| formula | space group | functional | result |
|---|---|---|---|
| CuIrY2C | P4/mmm | r2SCAN | Y 4d electron count per atom (filled states) 2.1; occupied Y 4d band center relative to the Fermi level -2.56 eV; Ir 5d electron count per atom (filled states) 7.5; occupied Ir 5d band center relative to the Fermi level -3.40 eV; Cu 3d electron count per atom (filled states) 9.8; occupied Cu 3d band center relative to the Fermi level -2.72 eV |
| RbHgO3C3N3 | Pnma | r2SCAN | O 2p electron count per atom (filled states) 4.6; centroid of the occupied O 2p PDOS (E_VBM = 0) -4.35 eV; N 2p electron count per atom (filled states) 4.0; centroid of the occupied N 2p PDOS (E_VBM = 0) -2.78 eV |
| MoLaO4 | Cmcm | r2SCAN+U | O 2p electron count per atom (filled states) 4.8; centroid of the occupied O 2p PDOS (E_VBM = 0) -3.92 eV |
| Fe2Sc2Ge2C | C2/m | r2SCAN | Sc 3d electron count per atom (filled states) 1.9; occupied Sc 3d band center relative to the Fermi level -2.42 eV; Fe 3d electron count per atom (filled states) 6.7; occupied Fe 3d band center relative to the Fermi level -2.86 eV; Ge 4s electron count per atom (filled states) 1.4; occupied Ge 4s band center relative to the Fermi level -9.30 eV |
| MnBPO4(OH)2 | P3221 | r2SCAN+U | P 3p electron count per atom (filled states) 1.1; centroid of the occupied P 3p PDOS (E_VBM = 0) -6.43 eV; O 2p electron count per atom (filled states) 5.0; centroid of the occupied O 2p PDOS (E_VBM = 0) -4.26 eV |
| Ga3Co2La3 | C2/m | r2SCAN | Ga 4s electron count per atom (filled states) 1.2; occupied Ga 4s band center relative to the Fermi level -6.28 eV; Ga 4p electron count per atom (filled states) 2.1; occupied Ga 4p band center relative to the Fermi level -1.92 eV |
| Ni3MgSr2Ge4 | P-4m2 | r2SCAN | Ni 3d electron count per atom (filled states) 8.9; occupied Ni 3d band center relative to the Fermi level -1.78 eV; Ge 4s electron count per atom (filled states) 1.6; occupied Ge 4s band center relative to the Fermi level -8.52 eV; Ge 4p electron count per atom (filled states) 3.4; occupied Ge 4p band center relative to the Fermi level -2.61 eV |
| TlPmSe2O8 | C2/m | r2SCAN | Tl 6s electron count per atom (filled states) 2.0; centroid of the occupied Tl 6s PDOS (E_VBM = 0) -1.73 eV; Tl 6p electron count per atom (filled states) 0.4; centroid of the occupied Tl 6p PDOS (E_VBM = 0) -2.43 eV; Pm 5d electron count per atom (filled states) 1.1; centroid of the occupied Pm 5d PDOS (E_VBM = 0) -3.33 eV |
| V3Ti3Ge5 | C2/m | r2SCAN | Ge 4p electron count per atom (filled states) 3.0; occupied Ge 4p band center relative to the Fermi level -3.61 eV |
| filled skutterudite Fe4CeSb12 | - | r2SCAN | Sb 5s electron count per atom (filled states) 1.7; occupied Sb 5s band center relative to the Fermi level -9.31 eV; Sb 5p electron count per atom (filled states) 3.3; occupied Sb 5p band center relative to the Fermi level -3.12 eV |
| AgCuLa2 | Pmc21 | r2SCAN | Ag 4d electron count per atom (filled states) 9.7; occupied Ag 4d band center relative to the Fermi level -5.45 eV |
| IrY6O12 | R-3 | r2SCAN | Y 4d electron count per atom (filled states) 1.2; centroid of the occupied Y 4d PDOS (E_VBM = 0) -2.45 eV; Ir 5d electron count per atom (filled states) 6.0; centroid of the occupied Ir 5d PDOS (E_VBM = 0) -4.76 eV; O 2p electron count per atom (filled states) 4.9; centroid of the occupied O 2p PDOS (E_VBM = 0) -2.03 eV |
| Zn2InVO6 | C2/c | r2SCAN | V 3d electron count per atom (filled states) 2.9; centroid of the occupied V 3d PDOS (E_VBM = 0) -3.75 eV; O 2p electron count per atom (filled states) 5.0; centroid of the occupied O 2p PDOS (E_VBM = 0) -2.65 eV |
| Rb3TeF7 | P4/mbm | r2SCAN | Rb 4p electron count per atom (filled states) 6.0; centroid of the occupied Rb 4p PDOS (E_VBM = 0) -8.89 eV; Te 5s electron count per atom (filled states) 1.8; centroid of the occupied Te 5s PDOS (E_VBM = 0) -8.01 eV; Te 5p electron count per atom (filled states) 1.4; centroid of the occupied Te 5p PDOS (E_VBM = 0) -6.07 eV |
| CmHO | F-43m | r2SCAN | Cm 6d orbital occupancy per atom 1.4; ε_6d − E_VBM (Cm, occupied states) -3.42 eV; Cm 5f orbital occupancy per atom 7.1; ε_5f − E_VBM (Cm, occupied states) -1.68 eV; O 2p electron count per atom (filled states) 4.8; centroid of the occupied O 2p PDOS (E_VBM = 0) -3.33 eV |
| Ba2Mg3In4Ga | P-4m2 | r2SCAN | Ga 4s electron count per atom (filled states) 1.2; occupied Ga 4s band center relative to the Fermi level -6.11 eV; Ga 4p electron count per atom (filled states) 2.4; occupied Ga 4p band center relative to the Fermi level -2.64 eV |
| NbTa2MnS8 | Pmm2 | r2SCAN+rVV10 | Mn 3d electron count per atom (filled states) 5.5; occupied Mn 3d band center relative to the Fermi level -3.00 eV; Ta 5d electron count per atom (filled states) 3.8; Nb 4d electron count per atom (filled states) 4.0; S 3p electron count per atom (filled states) 4.4; occupied S 3p band center relative to the Fermi level -3.31 eV |
| Zn2NCl | Pna21 | r2SCAN | Zn 3d electron count per atom (filled states) 9.9; centroid of the occupied Zn 3d PDOS (E_VBM = 0) -5.38 eV; N 2p electron count per atom (filled states) 4.9; centroid of the occupied N 2p PDOS (E_VBM = 0) -2.27 eV; Cl 3p electron count per atom (filled states) 5.7; centroid of the occupied Cl 3p PDOS (E_VBM = 0) -2.61 eV |
| apatite-type Sr10P6O24S | - | r2SCAN | P 3p electron count per atom (filled states) 1.0; centroid of the occupied P 3p PDOS (E_VBM = 0) -5.73 eV; O 2p electron count per atom (filled states) 5.1; centroid of the occupied O 2p PDOS (E_VBM = 0) -3.41 eV; S 3p electron count per atom (filled states) 5.4; centroid of the occupied S 3p PDOS (E_VBM = 0) -0.25 eV |
| Ag2Sn | I4/mmm | r2SCAN | Ag 4d electron count per atom (filled states) 9.8; occupied Ag 4d band center relative to the Fermi level -5.21 eV; Sn 5s electron count per atom (filled states) 1.7; occupied Sn 5s band center relative to the Fermi level -7.29 eV; Sn 5p electron count per atom (filled states) 3.0; occupied Sn 5p band center relative to the Fermi level -3.41 eV |
| WZ AlAs | - | r2SCAN | Al 3p electron count per atom (filled states) 1.7; As 4s electron count per atom (filled states) 1.4; centroid of the occupied As 4s PDOS (E_VBM = 0) -10.79 eV; As 4p electron count per atom (filled states) 3.9; centroid of the occupied As 4p PDOS (E_VBM = 0) -2.60 eV |
| CoFe2Si | P4mm | r2SCAN | Fe 3d electron count per atom (filled states) 6.8; occupied Fe 3d band center relative to the Fermi level -2.77 eV; Co 3d electron count per atom (filled states) 7.9; occupied Co 3d band center relative to the Fermi level -2.67 eV; Si 3p electron count per atom (filled states) 3.0; occupied Si 3p band center relative to the Fermi level -5.23 eV |
| La5PtAu2 | Pbam | r2SCAN | Au 5d electron count per atom (filled states) 9.5; occupied Au 5d band center relative to the Fermi level -4.88 eV |
| SnYGe2 | P4/mmm | r2SCAN | Y 4d electron count per atom (filled states) 2.2; occupied Y 4d band center relative to the Fermi level -3.31 eV; Sn 5s electron count per atom (filled states) 1.4; occupied Sn 5s band center relative to the Fermi level -7.31 eV; Sn 5p electron count per atom (filled states) 2.4; occupied Sn 5p band center relative to the Fermi level -3.63 eV |